| Crystal | Space group | System | Method | Remark | Result |
|---|---|---|---|---|---|
| Sr₃MgTa₂O₉ | P-3m1, no. 164 | - | r2SCAN | - | modulus of elasticity in shear 95 GPa; modulus of elasticity 236 GPa |
| LiAgGaF5 | C2/c | (001) surface | r2SCAN | - | surface energy γ 0.6 J m⁻² |
| Cs₃AsS₄(411) surface | I-43m, no. 217 | - | r2SCAN | may be polar | surface energy γ 0.3 J m⁻² |
| MnIr₅ | P2/m, no. 10 | - | r2SCAN | - | V/N 14 Å^3/atom |
| orthorhombic KMgCl₃ | - | - | diffusion Monte Carlo on cohesion (with LDA's fixed nodes, against r2SCAN) | - | ΔE_coh (DMC − DFT) 0.02 eV per atom |
| ZnIn₂SnO₆ | R3, no. 146 | - | HSE06, with r2SCAN's spin-orbit correction | - | calculated bandgap of the PV cell absorber 3.02 eV |
| ordered Ta₀.₇₅Nb₀.₂₅VO₅ | Pm, no. 6 | - | HSE06 | - | calculated band gap 3.5 eV |
| Rb2SnTe5 | I4/mcm | - | G0W0@r2SCAN | - | calculated E_g,dir − E_g (G0W0, no excitonic effects) 0.00 eV |